Q: What does r²SCAN on HSE06 geometries give for interstitial hydrogen complexed with interstitial nitrogen in 4H-SiC (4H polytype, charge +1, spin 1/2, about Cs symmetry, nucleus: Si with 1 N at 1.77 Å and 3 C at 1.82 to 1.88 Å, 1.77 Å from the atom with the most spin)?
A: The net spin on the atom (in its Voronoi cell) is 0.004 electrons.

Q: What does PBEsol on HSE06 geometries give for interstitial carbon complexed with interstitial nitrogen in c-Si (charge 0, spin 1/2, about Cs symmetry, nucleus: Si with 4 Si at 2.32 to 2.36 Å, 3.42 Å from the atom with the most spin, mean of 2 alike)?
A: The net spin on the atom (in its Voronoi cell) is 0.037 electrons.

Q: What does DD-PBE0 on HSE06 geometries give for a vacancy of N next to a vacancy of Si in Si2N2O in Cmc21 (charge 0, spin 1/2, about C1 symmetry, nucleus: Si with 1 O at 1.63 Å and 3 N at 1.72 to 1.73 Å, 1.72 Å from the atom with the most spin, mean of 2 alike)?
A: The net spin on the atom (in its Voronoi cell) is 0.006 electrons.

Task: estimate the HSE06 result for molybdenum replacing hafnium in baddeleyite-type HfO2 (charge -3, spin 1/2, about C1 symmetry, nucleus: Hf with 7 O at 2.04 to 2.26 Å, 3.82 Å from the atom with the most spin) (remark: this charge is never the stable one).
Answer: net spin on the atom (in its Voronoi cell) 0.003 electrons and net d spin on the atom (in its PAW sphere) 0.003 electrons

Q: What does PBEsol on HSE06 geometries give for oxygen replacing nitrogen complexed with interstitial fluorine in alpha-GaN (charge +1, spin 1/2, about C1 symmetry, nucleus: Ga with 4 N at 1.95 to 1.96 Å, 2.7 Å from the atom with the most spin) (remark: this charge is never the stable one)?
A: The net spin on the atom (in its Voronoi cell) is 0.000 electrons.

Q: What does PBEsol on HSE06 geometries give for interstitial iron in zinc-blende Si0.5Ge0.5 (an ordered alloy, charge 0, spin 1, about Td symmetry, nucleus: Si with 4 Ge at 2.40 Å, 6.05 Å from the atom with the most spin, mean of 12 alike)?
A: The net spin on the atom (in its Voronoi cell) is 0.000 electrons.

Q: What does DD-PBE0 on HSE06 geometries give for an oxygen self-interstitial in rutile SnO2 (charge +1, spin 1/2, about C1 symmetry, nucleus: Sn with 6 O at 2.04 to 2.09 Å, 3.41 Å from the atom with the most spin)?
A: The net spin on the atom (in its Voronoi cell) is 0.000 electrons.

Task: estimate the r²SCAN on HSE06 geometries result for carbon replacing silicon in β-Si3N4 (charge -3, spin 1/2, about C1 symmetry, nucleus: Si with 4 N at 1.71 to 1.74 Å, 2.53 Å from the atom with the most spin) (remark: this charge is never the stable one).
Answer: net spin on the atom (in its Voronoi cell) 0.022 electrons

Q: What does r²SCAN on HSE06 geometries give for a magnesium substitutional in diamond (C) (charge +1, spin 3/2, about Td symmetry, nucleus: C with 4 C at 1.54 to 1.55 Å, 2.54 Å from the atom with the most spin, mean of 12 alike)?
A: The net spin on the atom (in its Voronoi cell) is 0.012 electrons.

Task: estimate the DD-PBE0 on HSE06 geometries result for silicon replacing gallium complexed with zinc on the gallium site in monoclinic ZnGaInO4 in P2/m (Ga and Zn ordered in rows, charge +1, spin 1/2, about C1 symmetry, nucleus: Zn with 5 O at 1.95 to 2.17 Å, part of the defect, 2.15 Å from the atom with the most spin).
Answer: net spin on the atom (in its Voronoi cell) -0.004 electrons

Q: What does r²SCAN on HSE06 geometries give for P on Si's site next to interstitial H in α-quartz SiO2 in P3221 (charge +1, spin 1/2, about C1 symmetry, nucleus: P with 3 O at 1.51 to 1.55 Å, part of the defect and with the most spin) (remark: this charge is never the stable one)?
A: The net spin on the atom (in its Voronoi cell) is 0.596 electrons.

Task: estimate the r²SCAN on HSE06 geometries result for a phosphorus self-interstitial in zinc-blende GaP (charge 0, spin 1/2, about Cs symmetry, nucleus: P with 4 Ga at 2.32 to 2.36 Å, 3.79 Å from the atom with the most spin, mean of 2 alike).
Answer: net spin on the atom (in its Voronoi cell) 0.017 electrons